Simulation summary

Q: What does HSE06-D3(BJ) on r2SCAN+rVV10 geometries give for single-layer ZrS₂ stacked on polar single-layer CuGaP₂Se₆ (√3×√3 supercell stacked on 1×1 with a 30° rotation, lattice mismatch taken up by the polar layer, whose dipole points away from the ZrS₂ on its side without Cu) (remark: not checked against measurements)?
A: The electrostatic potential jump across the slab, top minus bottom vacuum is -0.396 V.

Q: What does HSE06-D3(BJ) on r2SCAN+rVV10 geometries give for single-layer HfS₂ stacked on polar single-layer CuInP₂Se₆ (√3×√3 supercell stacked on 1×1 with a 30° rotation, lattice mismatch taken up by the polar layer, whose dipole points away from the HfS₂ on its side without Cu) (remark: not checked against measurements)?
A: The electrostatic potential jump across the slab, top minus bottom vacuum is -0.400 V.

Q: What does HSE06-D3(BJ) on r2SCAN+rVV10 geometries give for a single HfSe₂ sheet on a polar monolayer In₂Te₃ substrate of the α-In₂Se₃ structure type (√3×√3 polar layer rotated 30° and strained to the 2×2 HfSe₂ lattice, octahedrally coordinated side toward the overlayer, polarization away from it) (remark: not checked against measurements)?
A: The electrostatic potential jump across the slab, top minus bottom vacuum is -1.049 V.

Q: What does HSE06-D3(BJ) on r2SCAN+rVV10 geometries give for a single PtS₂ sheet on a polar monolayer Ga₂Te₃ substrate of the α-In₂Se₃ structure type (2×2/√3×√3 stacking, 30° rotation, mismatch taken up by the polar layer, its dipole and fourfold-coordinated side facing PtS₂) (remark: not checked against measurements)?
A: The electrostatic potential jump across the slab, top minus bottom vacuum is 0.784 V.